Calculated properties

Crystal & Space group & Functional & Result \\
\hline
NiSSe$_2$Y$_4$ & P2/m & r2SCAN meta-GGA & magnetization M 0.00 Bohr magnetons per atom \\
Sc2InGa & P4/mmm & r2SCAN meta-GGA & mean Bader charge on scandium atoms 1.30 e; mean Bader charge on indium atoms -1.15 e; mean Bader charge on gallium atoms -1.45 e \\
KSO$_3$Cl (potassium chlorosulfate) & P$\bar{3}$m1 & r2SCAN meta-GGA & m*$_{DOS}$ (electrons) 1.2 m0; electron effective density of states (Nc) at 300 K 3.2e+19 per cm³; energy of the next conduction band above the lowest one 0.64 eV; effective mass of holes 14 m0; hole density-of-states effective mass 16 m0; effective valence band density of states (300 K) 1.6e+21 per cm³ \\
ZrTaNbIr & F-43m & r2SCAN meta-GGA & elastic tensor component C$_{11}$ 342 GPa; elastic tensor component C$_{12}$ 139 GPa; elastic tensor component C$_{44}$ 65.1 GPa \\
MgZr3Rh4 & R-3m & r2SCAN meta-GGA & number of electrons in occupied 4d states per Zr atom 2.9; centroid of the occupied Zr 4d PDOS (E$_F$ = 0) -3.22 eV; number of electrons in occupied 4d states per Rh atom 8.4; centroid of the occupied Rh 4d PDOS (E$_F$ = 0) -3.18 eV \\
Mg$_3$PdGa$_{12}$ intermetallic & P4/mmm & r2SCAN meta-GGA & spectral reflectance R(λ) at 450 nm 83 %; spectral reflectance R(λ) at 550 nm 84 %; spectral reflectance R(λ) at 633 nm 86 %; spectral reflectance R(λ) at 650 nm 87 % \\
RhPdSn intermetallic & P6$_3$/mmc & r2SCAN meta-GGA & formation energy per atom -0.44 eV/atom \\
silver manganese indium sulfide (Ag$_2$Mn$_2$InS$_6$) & C2/m & r2SCAN meta-GGA & number of electrons in occupied 4d states per Ag atom 9.8; centroid of the occupied Ag 4d PDOS (E$_F$ = 0) -3.70 eV; number of electrons in occupied 3d states per Mn atom 5.2; centroid of the occupied Mn 3d PDOS (E$_F$ = 0) -3.61 eV; number of electrons in occupied 5s states per In atom 0.9; centroid of the occupied In 5s PDOS (E$_F$ = 0) -6.92 eV \\